First-principles data

compound	space group	system	functional	remark	result
ScInPbBr6	P312	-	HSE06	without LO-TO splitting	highest-frequency Γ mode without LO–TO splitting 225 cm-1
TiVW2N4	Amm2	-	r2SCAN+SOC	-	cell volume per atom 10 A^3/atom
Mg3ZnSi4As8	P1	-	PET-MAD-S 1.6 (machine-learned potential)	-	enthalpy of formation -0.4 eV/atom
TaMoS3Te	P3m1	+2% biaxial strain in the (0001) plane	rVV10	-	lowest q = 0 optical phonon frequency ν_opt (minus sign if imaginary) 21.84 cm-1